First-principles data

Compound  Space group  System  Functional  avg. phonon linewidth/frequency (300 K, BTE, HSE06) [%]  Wave-like tunneling fraction of κL at 300 K from the Boltzmann transport equation with HSE06 [%]
KNiO2  P-1  temperature: 300  Boltzmann equation in the hybrid HSE06  1.81  16.75